[r²SCAN] LaNiSiN (space group P4/nmm), neutral Ni vacancy, 32-atom cell: mean outward shift of the defect site's first shell of neighbours = -0.019 Å, largest shift of a host atom = 0.067 Å
[GGA-PBEsol] tetragonal ordered Hf0.5Zr1.5Pd (space group P4mm): bulk modulus = 139 GPa
[SG4] cubic YScZnIn (space group F-43m), v_In^{×}, 32-atom cell, chemical potentials of the pure elements (remark: doubtful: it includes the strain energy of another functional's geometry): formation energy = 2.1 eV
[r²SCANh] trigonal Mg3Nb6O11 (space group P-3m1): calculated widest gap near the Fermi level = 1.173 eV, calculated gap between filled and empty levels = 1.173 eV
[r²SCAN] orthorhombic CuInHfO4 (space group Pmc2_1), v_O^{×} (next to 2 Cu and 1 Hf), supercell size: 28 atoms: mean outward shift of the defect site's first shell of neighbours = -0.368 Å, largest shift of a host atom = 0.564 Å
[EAM (force field)] rhombohedral Co2NiCu2 (space group R-3m): bulk modulus = 148 GPa
[LDA] cubic TiFeIrGa(110) (space group F-43m), 10.5-Å-thick slab (remark: doubtful: it includes the strain energy of another functional's geometry): surface energy = 2.9 J/m2
[r²SCAN] CaZnAl (space group Imm2), (100) surface, 9.0 Å film (remark: doubtful): density of states within about 0.2 eV of the Fermi level = 0.603 states/eV per atom
[MS-PBEl] YNi2Cu4, (101) film, about 8 Å thick (on the ordered crystal's own axes), with Ag for the outermost Cu: work function = 4.4 eV
[r²SCAN] monoclinic MgAgInSeS2 (space group Cm): density = 4.309 g/cm³, mean distance to the nearest neighbour = 2.470 Å, lattice constant a = 13.68 Å, lattice constant b = 4.125 Å, lattice constant c = 5.892 Å, β of the conventional cell = 115.3 °
[HISS] Ti3TaW4 (space group Cmm2): calculated band gap = 0.0 eV
[r²SCAN-L] hexagonal HfNb6AlC4 (space group P-6m2), v_Nb^{×} (site 3 of 3), 48-atom cell, chemical potentials of the pure elements (remark: doubtful: it includes the strain energy of another functional's geometry): formation energy = 4.9 eV